Compound & Method & Total magnetic moment per atom [μB per atom] \\
\hline
rocksalt PaC & GGA-PBE & 0.0 \\